First-principles data

Calculations on tetragonal ordered Zr1.5Ti0.5Cu (space group P4mm) with DFT (r2SCAN) yield a Zr 4d PDOS at EF (states/eV/Zr atom) of 0.53, a Ti 3d PDOS at EF (states/eV/Ti atom) of 0.65 and a Cu 3d PDOS at EF (states/eV/Cu atom) of 0.074.
Calculations on tetragonal Ga2Pt2Sr (space group P4/nmm) with DFT (r2SCAN) yield a Sr 4d PDOS at EF (states/eV/Sr atom) of 0.39, a Pt 5d PDOS at EF (states/eV/Pt atom) of 0.35, a Ga 4s PDOS at EF (states/eV/Ga atom) of 0.075 and a Ga 4p PDOS at EF (states/eV/Ga atom) of 0.46.
With DFT (r2SCAN), we obtain for monoclinic Ca2Pt4Y3 (space group P21/c) a Ca 3d PDOS at EF (states/eV/Ca atom) of 0.25, an Y 4d PDOS at EF (states/eV/Y atom) of 0.73 and a Pt 5d PDOS at EF (states/eV/Pt atom) of 0.12.
Calculations on orthorhombic RhY (space group Cmcm) with DFT (r2SCAN) yield an Y 4d PDOS at EF (states/eV/Y atom) of 0.15 and a Rh 4d PDOS at EF (states/eV/Rh atom) of 0.12.
Calculations on Mg14HfCu (space group Amm2) with DFT (r2SCAN) yield a Hf 5d PDOS at EF (states/eV/Hf atom) of 1.84 and a Cu 3d PDOS at EF (states/eV/Cu atom) of 0.11.
Calculations on trigonal AlCaIrO6 (space group P-31c) with DFT (r2SCAN) yield a Ca 3d PDOS at EF (states/eV/Ca atom) of 0.034, an Al 3p PDOS at EF (states/eV/Al atom) of 0.018, an Ir 5d PDOS at EF (states/eV/Ir atom) of 0.72 and an O 2p PDOS at EF (states/eV/O atom) of 0.20.
With DFT (r2SCAN), we obtain for Zr3PdAl3Ge2 (space group P-62m) a Zr 4d PDOS at EF (states/eV/Zr atom) of 1.23, a Pd 4d PDOS at EF (states/eV/Pd atom) of 0.19, an Al 3p PDOS at EF (states/eV/Al atom) of 0.15, a Ge 4s PDOS at EF (states/eV/Ge atom) of 0.006 and a Ge 4p PDOS at EF (states/eV/Ge atom) of 0.096.
Calculations on tetragonal AcOPRe (space group P4/nmm) with DFT (r2SCAN) yield an Ac 6d PDOS at EF (states/eV/Ac atom) of 0.075, an Ac 5f PDOS at EF (states/eV/Ac atom) of 0.021, a Re 5d PDOS at EF (states/eV/Re atom) of 1.03, a P 3p PDOS at EF (states/eV/P atom) of 0.11 and an O 2p PDOS at EF (states/eV/O atom) of 0.015.
With DFT (r2SCAN), we obtain for MgRh2Zn2 (space group C2/m) a Rh 4d PDOS at EF (states/eV/Rh atom) of 0.75 and a Zn 3d PDOS at EF (states/eV/Zn atom) of 0.014.
Calculations on orthorhombic Co6CrGa5 (space group Cmmm) with DFT (r2SCAN) yield a Cr 3d PDOS at EF (states/eV/Cr atom) of 0.97, a Co 3d PDOS at EF (states/eV/Co atom) of 0.50, a Ga 4s PDOS at EF (states/eV/Ga atom) of 0.017 and a Ga 4p PDOS at EF (states/eV/Ga atom) of 0.11.
Calculations on hexagonal Ag2In3Sc3 (space group P-62m) with DFT (r2SCAN) yield a Sc 3d PDOS at EF (states/eV/Sc atom) of 0.89, an Ag 4d PDOS at EF (states/eV/Ag atom) of 0.059, an In 5s PDOS at EF (states/eV/In atom) of 0.041 and an In 5p PDOS at EF (states/eV/In atom) of 0.33.
Calculations on orthorhombic InMg8Zn2 (space group Immm) with DFT (r2SCAN) yield a Zn 3d PDOS at EF (states/eV/Zn atom) of 0.005, an In 5s PDOS at EF (states/eV/In atom) of 0.048 and an In 5p PDOS at EF (states/eV/In atom) of 0.42.
With DFT (r2SCAN), we obtain for orthorhombic Ir5Mo3 (space group Amm2) a Mo 4d PDOS at EF (states/eV/Mo atom) of 0.72 and an Ir 5d PDOS at EF (states/eV/Ir atom) of 0.46.
Calculations on orthorhombic Ca2NSn (space group Cmcm) with DFT (r2SCAN) yield a Ca 3d PDOS at EF (states/eV/Ca atom) of 0.051, a Sn 5s PDOS at EF (states/eV/Sn atom) of 0.045, a Sn 5p PDOS at EF (states/eV/Sn atom) of 0.37 and a N 2p PDOS at EF (states/eV/N atom) of 0.089.
With DFT (r2SCAN), we obtain for monoclinic FeGeP6 (space group C2/m) a Fe 3d PDOS at EF (states/eV/Fe atom) of 0.22, a Ge 4s PDOS at EF (states/eV/Ge atom) of 0.046, a Ge 4p PDOS at EF (states/eV/Ge atom) of 0.009 and a P 3p PDOS at EF (states/eV/P atom) of 0.057.
Calculations on monoclinic rhodium monotelluride (space group P21/c) with DFT (r2SCAN) yield a Rh 4d PDOS at EF (states/eV/Rh atom) of 0.59, a Te 5s PDOS at EF (states/eV/Te atom) of 0.042 and a Te 5p PDOS at EF (states/eV/Te atom) of 0.26.
With DFT (r2SCAN), we obtain for orthorhombic Al2GaHf3Ir2Ni (space group Amm2) a Hf 5d PDOS at EF (states/eV/Hf atom) of 0.33, a Ni 3d PDOS at EF (states/eV/Ni atom) of 0.20, an Ir 5d PDOS at EF (states/eV/Ir atom) of 0.23, a Ga 4s PDOS at EF (states/eV/Ga atom) of 0.009, a Ga 4p PDOS at EF (states/eV/Ga atom) of 0.21 and an Al 3p PDOS at EF (states/eV/Al atom) of 0.20.
Calculations on tetragonal CoIrV2 (space group P4/mmm) with DFT (r2SCAN) yield a V 3d PDOS at EF (states/eV/V atom) of 1.28, a Co 3d PDOS at EF (states/eV/Co atom) of 0.72 and an Ir 5d PDOS at EF (states/eV/Ir atom) of 0.42.
With DFT (r2SCAN), we obtain for tetragonal Co5Fe2Ti (space group I4/mmm) a Ti 3d PDOS at EF (states/eV/Ti atom) of 1.14, a Fe 3d PDOS at EF (states/eV/Fe atom) of 0.36 and a Co 3d PDOS at EF (states/eV/Co atom) of 0.68.
With DFT (r2SCAN), we obtain for orthorhombic B4ReTb (space group Pbam) a Tb 5d PDOS at EF (states/eV/Tb atom) of 0.25, a Re 5d PDOS at EF (states/eV/Re atom) of 0.87 and a B 2p PDOS at EF (states/eV/B atom) of 0.083.
With r2SCAN+rVV10, we obtain for orthorhombic Ba3Rh4Sb4 (space group Immm) a Ba 5d PDOS at EF (states/eV/Ba atom) of 0.38, a Rh 4d PDOS at EF (states/eV/Rh atom) of 0.84, a Sb 5s PDOS at EF (states/eV/Sb atom) of 0.028 and a Sb 5p PDOS at EF (states/eV/Sb atom) of 0.56.
Calculations on tetragonal BIrRh2Zr (space group P4/mmm) with DFT (r2SCAN) yield a Zr 4d PDOS at EF (states/eV/Zr atom) of 0.002, a Rh 4d PDOS at EF (states/eV/Rh atom) of 0.040, an Ir 5d PDOS at EF (states/eV/Ir atom) of 0.061 and a B 2p PDOS at EF (states/eV/B atom) of 0.004.
With DFT (r2SCAN), we obtain for cubic Ca3Ge4Ru4 (space group I-43m) a Ca 3d PDOS at EF (states/eV/Ca atom) of 0.16, a Ru 4d PDOS at EF (states/eV/Ru atom) of 0.56, a Ge 4s PDOS at EF (states/eV/Ge atom) of 0.032 and a Ge 4p PDOS at EF (states/eV/Ge atom) of 0.16.
Calculations on tetragonal AlPd2Zr (space group P4/mmm) with DFT (r2SCAN) yield a Pd 4d PDOS at EF (states/eV/Pd atom) of 0.22, a Zr 4d PDOS at EF (states/eV/Zr atom) of 1.01 and an Al 3p PDOS at EF (states/eV/Al atom) of 0.26.